{"compound": "LaSe2", "space_group": "P21/c", "method": "r²SCAN+rVV10", "mean on site force constant (La) [N/m]": 108, "mean on site force constant (Se) [N/m]": 91}
{"compound": "ZnZrNb2O8", "space_group": "P2", "method": "r²SCAN", "mean on site force constant (Zn) [N/m]": 109, "mean on site force constant (Zr) [N/m]": 314, "mean on site force constant (Nb) [N/m]": 496, "mean on site force constant (O) [N/m]": 214}